Formula; Case; Theory; Remark; Thermochemical threshold Eth(0 K) [eV]
the gas-phase dissociative ionization e⁻ + PH2(SiMe3) → PH(SiMe3) + H⁺ + 2 e⁻; -; r2SCAN-D4//ωB97X-D3(BJ); not checked against measurements; 16.95
gas-phase dissociative electron attachment e⁻ + SiCl2(NHtBu) → SiCl2 + NHtBu⁻; -; ωB97M-V//ωB97X-D3(BJ); not checked against measurements; 1.68
gas-phase dissociative ionization e⁻ + Ni(MeCp)(OH) → Ni(OH) + MeCp⁺ + 2 e⁻; -; ωB97M-V//ωB97X-D3(BJ); "not checked against measurements; a ground state's spin is unsure"; 11.37
the gas-phase dissociative ionization e⁻ + SiEt2Cl2 → SiEt2Cl + Cl⁺ + 2 e⁻; -; ωB97M-V//ωB97X-D3(BJ); not checked against measurements; 18.04
the gas-phase ion-pair formation e⁻ + AsH2(SiMe3) → AsH2⁻ + SiMe3⁺ + e⁻; -; B2GP-PLYP-D3(BJ)//ωB97X-D3(BJ); not checked against measurements; 7.98
gas-phase dissociative ionization e⁻ + Se(NEtMe)(OH) → Se(NEtMe) + OH⁺ + 2 e⁻; -; B2GP-PLYP-D3(BJ)//ωB97X-D3(BJ); not checked against measurements; 15.44
the gas-phase dissociative electron attachment e⁻ + MoF5(NCO) → MoF5⁻ + NCO; -; PBE0-D3(BJ)//ωB97X-D3(BJ); not checked against measurements; -0.71
Cl⁻ production by DEA to gas-phase TaCl5 with TaCl4 as the neutral fragment; -; r2SCAN-D4//ωB97X-D3(BJ); not checked against measurements; 0.20
the gas-phase dissociative electron attachment e⁻ + In(SiH3)2 → In(SiH3) + SiH3⁻; -; ωB97M-V//ωB97X-D3(BJ); not checked against measurements; -0.15
Br⁻ production by DEA to gas-phase MoBr(CO) with Mo(CO) as the neutral fragment; -; r2SCAN-D4//ωB97X-D3(BJ); not checked against measurements; 0.89
the gas-phase dissociative electron attachment e⁻ + MnF2 → MnF⁻ + F; -; r2SCAN-D4//ωB97X-D3(BJ); not checked against measurements; 4.60
H⁻ production by DEA to gas-phase CHF3 with CF3 as the neutral fragment; -; B2GP-PLYP-D3(BJ)//ωB97X-D3(BJ); not checked against measurements; 3.91
gas-phase dissociative electron attachment e⁻ + Cu(OtBu) → Cu⁻ + OtBu; -; PBE0-D3(BJ)//ωB97X-D3(BJ); not checked against measurements; 1.33
the gas-phase ion-pair formation e⁻ + HfCp(OH) → Hf(OH)⁺ + Cp⁻ + e⁻; -; PBE0-D3(BJ)//ωB97X-D3(BJ); not checked against measurements; 9.02
gas-phase dissociative electron attachment e⁻ + GeCl3(SMe) → GeCl2(SMe) + Cl⁻; -; PBE0-D3(BJ)//ωB97X-D3(BJ); not checked against measurements; 0.20
gas-phase dissociative ionization e⁻ + FeCp(SiH3)(CO)2 → Fe(SiH3)(CO)2 + Cp⁺ + 2 e⁻; -; B2GP-PLYP-D3(BJ)//ωB97X-D3(BJ); "not checked against measurements; the double hybrid and the other functionals disagree; a ground state's spin is unsure"; 13.41
electron attachment to an isolated GaCl2(NH2) molecule with dissociation into neutral GaCl2 and the NH2⁻ anion; -; B2GP-PLYP-D3(BJ)//ωB97X-D3(BJ); not checked against measurements; 3.04
gas-phase dissociative ionization e⁻ + GaMe → Ga⁺ + CH3 + 2 e⁻; -; r2SCAN-D4//ωB97X-D3(BJ); not checked against measurements; 8.66
ionizing electron–Mo(C6H6)(CO) collision in the gas phase that yields the Mo(CO) cation, a neutral C6H6 fragment and 2 free electrons; -; PBE0-D3(BJ)//ωB97X-D3(BJ); not checked against measurements; 9.01
dissociative electron attachment to gas-phase ZnCl(OAc) producing ZnCl⁻ and OAc; -; B2GP-PLYP-D3(BJ)//ωB97X-D3(BJ); not checked against measurements; 2.22
the gas-phase dissociative electron attachment e⁻ + GeCl3(OiPr) → GeCl3 + OiPr⁻; -; PBE0-D3(BJ)//ωB97X-D3(BJ); not checked against measurements; 1.88
the gas-phase ion-pair formation e⁻ + triaz → (CH3)2CHNN⁻ (as loosely held pieces) + NiPr⁺ (rearranged) + e⁻; parent molecule: the neutral radical of the 1,3-diisopropyltriazenido ligand; B2GP-PLYP-D3(BJ)//ωB97X-D3(BJ); not checked against measurements; 7.23
gas-phase dissociative ionization e⁻ + AlH(NMe3) → AlH⁺ + NMe3 + 2 e⁻; -; r2SCAN-D4//ωB97X-D3(BJ); not checked against measurements; 8.80
gas-phase dissociative electron attachment e⁻ + MgMe2 → MgMe⁻ + CH3; -; r2SCAN-D4//ωB97X-D3(BJ); not checked against measurements; 1.70
Cl⁻ production by DEA to gas-phase CHFCl with CHF as the neutral fragment; -; PBE0-D3(BJ)//ωB97X-D3(BJ); not checked against measurements; 0.28
ionizing electron–MoCl3(NH2) collision in the gas phase that yields the MoCl3 cation, a neutral NH2 fragment and 2 free electrons; -; ωB97M-V//ωB97X-D3(BJ); not checked against measurements; 12.12
gas-phase reaction e + MoCl2I → MoCl2 + I⁺ + 2e; -; PBE0-D3(BJ)//ωB97X-D3(BJ); "not checked against measurements; includes a large, rough spin-orbit shift"; 13.03
H⁻ production by DEA to gas-phase NbH2 with NbH as the neutral fragment; -; ωB97M-V//ωB97X-D3(BJ); not checked against measurements; 1.99
electron-induced dipolar dissociation of gaseous SiH2(AsH3) into H⁻ and SiH(AsH3)⁺; -; ωB97M-V//ωB97X-D3(BJ); not checked against measurements; 9.20
gas-phase dissociative ionization e⁻ + Al(vinyl)Cl2 → AlCl2 + C2H3⁺ + 2 e⁻; -; r2SCAN-D4//ωB97X-D3(BJ); not checked against measurements; 12.38
gas-phase dissociative ionization e⁻ + BMe2(SiCl3) → BMe(SiCl3) + CH3⁺ + 2 e⁻; -; r2SCAN-D4//ωB97X-D3(BJ); not checked against measurements; 14.19
gas-phase dissociative ionization e⁻ + MoCp(OMe)2 → MoCp(OMe) + OCH3⁺ (rearranged) + 2 e⁻; -; ωB97M-V//ωB97X-D3(BJ); not checked against measurements; 10.44